Compound & Space group & Case & Theory & Volume [Å³/atom] \\
\hline
ordered AlP$_{0.5}$As$_{0.5}$ & #31 & - & PET-OMat-S+D3(BJ) (machine-learned potential) & 21.5 \\
SrHF & F-43m & -1.5% biaxial strain in the (001) plane & PBEsol & 15.7 \\